First-principles data

GGA-PBEsol gives Y₃Ga₂Al₃N₈ [Cm, No. 8] a density of 5.679 g/cm³, a mean distance to the nearest neighbour of 2.125 Å, a lattice constant a of 20.40 Å, a lattice constant b of 3.132 Å, a lattice constant c of 5.513 Å and a β of the conventional cell of 95.90 °. PET-MAD-S 1.6 (machine-learned potential) predicts that In₂GaN₃ [Pm, No. 6] has an energy of formation of -0.25 eV/atom. LDA gives MgSe [R3m, No. 160] an energy relative to the P63mc structure of -2.09 meV/atom. rev-vdW-DF2 gives Ru₂Cl₅Br [Amm2, No. 38] ((001) biaxial strain, ε = +3%) a volume of 23.9 Å³/atom. GGA-PBEsol gives LiIn₃ [Pm-3m, No. 221] (cell parameters taken from YIn₃) a bulk modulus of 30 GPa. GGA-PBE predicts that La₂RuAlO₆ [R-3, No. 148] has a net moment of 0.10 μB/atom. r²SCAN predicts that La₂ScAlO₆ [P4/mmm, No. 123] (cell parameters taken from La₂LuAlO₆) has a calculated band gap of 3.20 eV. SevenNet-0 (machine-learned potential) predicts that GeSi5 [I-4m2] (-2.25% biaxial strain in the (001) plane, other dimensions held) (remark: without LO-TO splitting) has a top optical phonon of 414 cm-1.